First-principles data

According to PBEsol, a neutral Cu vacancy (next to 6 Ag and 6 Cu) in Ag2Cu7 (space group P-31m) (27-atom cell, Ag-rich) has a formation energy of 0.83 eV.

According to HSE06, a neutral oxygen vacancy (VO) in PdIrCs2O6 (space group P-3m1, trigonal) (30-atom supercell, referenced to the pure elements) (remark: not the ground state; doubtful: it includes the strain energy of another functional's geometry) has a formation energy of 1.32 eV.

According to PET-OMAD-S (machine-learned potential), a neutral carbon-on-silicon antisite (CSi) (site 4 of 4) in TaSi2C3 (space group Cm, monoclinic) (36-atom supercell, referenced to the pure elements) has a formation energy of 3.60 eV.

According to PET-OMAD-S (machine-learned potential), a neutral gallium-on-arsenic antisite (GaAs) in Ga4InAs2Sb3 (space group Cm, monoclinic) (30-atom supercell, referenced to the pure elements) has a formation energy of 1.45 eV.

At the PBEsol level, a neutral titanium vacancy (VTi) (next to 1 Ti, 12 Zn and 3 Zr) in Zn8Ti3Zr (space group P3m1, trigonal) (36-atom supercell, referenced to the pure elements) shows a formation energy of 2.01 eV.

According to r²SCAN, a neutral oxygen vacancy (VO) in calcium tungstate (CaWO4) (space group C2/c, monoclinic) (24-atom supercell, referenced to the pure elements) has a formation energy of 5.73 eV.

According to HSE06, neutral carbon in an interstitial position (C_i) in Ir4MgSr2Ge3 (space group P-4m2, tetragonal) (30-atom supercell, referenced to the pure elements) (remark: doubtful: it includes the strain energy of another functional's geometry) has a formation energy of 1.69 eV.

At the SevenNet-l3i5 (machine-learned potential) level, a neutral zirconium vacancy (Vac_Zr) (site 2 of 3) in VZr3HfN5 (space group I4mm, tetragonal) (50-atom supercell, referenced to the pure elements) (remark: not the ground state) shows a formation energy of 2.60 eV.